Computed values

Formula & Symmetry & Case & Functional & Remark & Isotropic ²⁷Al hyperfine coupling a [MHz] & Axial ²⁷Al hyperfine coupling b (A∥ = a + 2b) [MHz] \\
\hline
HZO & Pc & substitutional Al impurity at the Zr site (Al$_{Zr}$), polar orthorhombic phase, Hf and Zr in alternate (001) planes, charge 0, spin 1/2, about C1 symmetry, nucleus: Al with 6 O at 1.92 to 2.00 Å, part of the defect, 1.97 Å from the atom with the most spin & PBEsol on HSE06 geometries & a lower, rearranged state exists; the isotropic part lacks core polarization & -22.3 & 0.69 \\